At the rev-vdW-DF2//r2SCAN+rVV10 level, a neutral Y atom on Al's site in clean AlN (10-10) (surface cell area 1.23 nm²) (remark: r2SCAN+rVV10 missed its lab check) shows a segregation energy from the sixth atomic layer to the top atomic layer (negative if favourable) of -2.28 eV, a segregation energy from the sixth atomic layer to the second atomic layer (negative if favourable) of -0.37 eV and a segregation energy from the sixth atomic layer to the fourth atomic layer (negative if favourable) of -0.07 eV.
According to RPBE//r2SCAN+rVV10, a neutral S atom on Ge's site in chlorine-covered germanium (110) surface (surface cell area 1.36 nm²) (remark: r2SCAN+rVV10 missed its lab check; includes the strain of a crowded layer) has a segregation energy from the sixth atomic layer to the top atomic layer (negative if favourable) of -0.79 eV, a segregation energy from the sixth atomic layer to the third atomic layer (negative if favourable) of -0.75 eV and a segregation energy from the sixth atomic layer to the top atomic layer, with that site's Cl gone to the gas as ½ Cl2 (negative if favourable) of -0.79 eV.